Formula & Space group & System & Functional & Remark & ²⁷Al quadrupolar coupling constant [MHz] & ∫(ρ↑ − ρ↓) dV over the atom's Voronoi cell [electrons] \\
\hline
wurtzite AlN & P63mc & C on N's site next to Ti on Al's site, charge -1, spin 1/2, about Cs symmetry, nucleus: Al with 3 N at 1.91 to 1.92 Å and 1 C at 1.92 Å, 3.0 Å from the atom with the most spin & r2SCAN on HSE06 geometries & - & -5.05 & -0.001 \\
alpha-alumina & R$\bar{3}$c, No. 167 & complex of a substitutional Mg impurity at the Al site and a substitutional Zr impurity at the Al site, charge -1, spin 1/2, about C1 symmetry, nucleus: Al with 6 O at 1.78 to 2.00 Å, 3.62 Å from the atom with the most spin & r2SCAN on HSE06 geometries & - & -6.37 & 0.005 \\
HZO (HfZrO$_4$) & Pc, No. 7 & complex of a substitutional Al impurity at the Zr site and an interstitial H atom, polar orthorhombic phase, Hf and Zr in alternate (001) planes, charge -1, spin 1/2, about C1 symmetry, nucleus: Al with 6 O at 1.88 to 2.04 Å, part of the defect, 3.91 Å from the atom with the most spin & DD-PBE0 on HSE06 geometries & this charge is never the stable one & 3.17 & 0.000 \\
monoclinic hafnium oxide & P2$_1$/c, No. 14 & complex of a substitutional Al impurity at the Hf site and a substitutional Y impurity at the Hf site, charge -1, spin 1/2, about C1 symmetry, nucleus: Al with 6 O at 1.85 to 2.16 Å, part of the defect, 1.88 Å from the atom with the most spin & PBEsol on HSE06 geometries & this charge is never the stable one & -3.56 & -0.004 \\